First-principles data

Formula; Space group; System; Theory; Result
GaO4Ru; P21/c, #14; -; HSE06; calculated least direct gap 1.79 eV
Au2Ca5N4; P4/ncc, #130; carriers: electrons; HSE06; "electron mass in HSE06 without spin-orbit coupling, in the lightest direction 0.70 mₑ; electron mass in HSE06 without spin-orbit coupling, in the heaviest direction 3.60 mₑ; assured density-of-states mass of the electrons in HSE06 without spin-orbit coupling 1.61 mₑ; complexity factor of the electrons in HSE06 without spin-orbit coupling 2.2; assured complexity factor of the electrons in HSE06 without spin-orbit coupling 2.2; least vertical distance from the electrons' band to the next, near its edge, in HSE06 without spin-orbit coupling 0.00 eV"
SrAg2Au4; I4/mmm; (112) surface; r2SCAN; work function 3.85 eV
Li3CuO2F2; Cmmm; -; r²SCAN, with a whole hole; "cross-section at the first peak of the O K edge with a whole hole 0.953 Mb; first peak of the O K edge with a whole hole 529.04 eV; first inflection of the O K edge with a whole hole 528.6 eV; tallest peak of the O K edge with a whole hole 540.9 eV"